DFT results

Compound	Symmetry	Case	Method	Remark	Result
Mg3 Nb6 O11	No. 164	(0001)-plane biaxial strain: -1.5%	DFT-PBEsol	-	strain energy Es 6.510 meV atom⁻¹; mean biaxial stress (tension positive) -5.688 GPa
Cs2PtI6	Fm-3m	+1.5% biaxial strain in the (111) plane	PET-MAD-S 1.6 (machine-learned potential)	-	strain energy Es 1.130 meV atom⁻¹; mean biaxial stress (tension positive) 0.271 GPa
brownmillerite Ba₂In₂O₅	-	uniaxial strain ∥ [010]: -1%	DFT-PBEsol	-	strain energy Es 0.582 meV atom⁻¹; longitudinal stress in uniaxial tension (+) or compression (−) -0.959 GPa
Ag4 In4 S3 Se5	No. 1	(001)-plane biaxial strain: -1%	DFT-PBEsol	-	strain energy Es 1.155 meV atom⁻¹; mean biaxial stress (tension positive) -0.683 GPa
Cd4 S1 Se2 Te1	No. 115	uniaxial [001] strain of +1%, laterally clamped	Stillinger-Weber (force field)	-	strain energy Es 0.710 meV atom⁻¹; longitudinal stress in uniaxial tension (+) or compression (−) 0.812 GPa
BaIrF6	R-3m	+3% uniaxial strain along [11-20]	DFT (r2SCAN)	doubtful	strain energy Es 2.002 meV atom⁻¹
full-Heusler MnCo₂Ge	-	(001)-plane biaxial strain: -0.8%	PET-OMat-S (machine-learned potential)	-	strain energy Es 1.154 meV atom⁻¹; mean biaxial stress (tension positive) -1.887 GPa
Cd1 Cu2 Ge1 S2 Te2	No. 42	uniaxial [001] strain of +1.5%, laterally clamped	DFT (r2SCAN)	-	strain energy Es 1.148 meV atom⁻¹; longitudinal stress in uniaxial tension (+) or compression (−) 1.167 GPa
orthorhombic ZnSiN2	Pna21	+5.4% shear strain between [100] and [010]	vdW-DF-cx	-	strain energy Es 11.46 meV atom⁻¹; shear stress component 6.555 GPa
chalcopyrite AgGaS2	I-42d	+2% uniaxial strain along [100]	DFT-PBEsol	-	strain energy Es 1.027 meV atom⁻¹; longitudinal stress in uniaxial tension (+) or compression (−) 0.834 GPa
anti-CdCl2-type Cs2O	R-3m	+3% biaxial strain in the (0001) plane, other dimensions held	r²SCAN+D3(BJ)	-	strain energy Es 5.700 meV atom⁻¹; mean biaxial stress (tension positive) 0.941 GPa
As4 La1 Sc3 Se4	No. 6	(010)-plane biaxial strain: +1.5%	DFT-PBEsol	-	strain energy Es 4.041 meV atom⁻¹; mean biaxial stress (tension positive) 2.113 GPa
PaRu2In	Fm-3m	+1.6% biaxial strain in the (001) plane	PET-MAD-S 1.6 (machine-learned potential)	-	strain energy Es 5.702 meV atom⁻¹; mean biaxial stress (tension positive) 3.176 GPa
O7 Pb1 Ti3	No. 11	uniaxial [100] strain of -3%, laterally clamped	DFT-PBEsol	-	strain energy Es 8.329 meV atom⁻¹; longitudinal stress in uniaxial tension (+) or compression (−) -7.394 GPa
Hf1 Pd1 Si1	No. 62	ε_biax = +3% in the (001) plane, all other strains zero	DFT-PBEsol	-	strain energy Es 33.87 meV atom⁻¹; mean biaxial stress (tension positive) 10.79 GPa
Ti2Cu3	P4/nmm	+3.38% shear strain between [100] and [001]	EAM (force field)	-	strain energy Es 3.881 meV atom⁻¹; shear stress component 2.588 GPa
Al1 Pt2	No. 62	(010)-plane biaxial strain: +2.4%	PET-MAD-S 1.6 (machine-learned potential)	-	strain energy Es 9.615 meV atom⁻¹; mean biaxial stress (tension positive) 4.180 GPa
HfZr2Co9	R-3m	-1% biaxial strain in the (0001) plane	MACE-MPA-0 (machine-learned potential)	-	strain energy Es 2.538 meV atom⁻¹; mean biaxial stress (tension positive) -3.124 GPa
LN-type ZnSnO₃	-	(112̄0)-plane biaxial strain: +0.75%	PET-OMat-S (machine-learned potential)	-	strain energy Es 1.086 meV atom⁻¹; mean biaxial stress (tension positive) 1.938 GPa
Cd1 Co1 Fe14	No. 65	(001)-plane biaxial strain: -1.2%	DFT (r2SCAN)	doubtful	strain energy Es 4.095 meV atom⁻¹
Br2 Cl2 Cu1 Tl2	No. 139	(110)-plane biaxial strain: -1%	MACE-MPA-0 (machine-learned potential)	-	strain energy Es 0.578 meV atom⁻¹; mean biaxial stress (tension positive) -0.324 GPa
Ca2 Ni2 O5	No. 123	(110)-plane biaxial strain: +1.2%	hybrid DFT (HSE06)	-	strain energy Es 3.049 meV atom⁻¹; mean biaxial stress (tension positive) 3.682 GPa
IrPtGe2Si2	R-3m	+2.4% biaxial strain in the (0001) plane	MACE-MPA-0 (machine-learned potential)	-	strain energy Es 9.604 meV atom⁻¹; mean biaxial stress (tension positive) 3.838 GPa
Ag3 Co6 Ru1	No. 156	uniaxial strain ∥ [11̄00]: +2.4%	MACE-MPA-0 (machine-learned potential)	-	strain energy Es 4.872 meV atom⁻¹; longitudinal stress in uniaxial tension (+) or compression (−) 4.716 GPa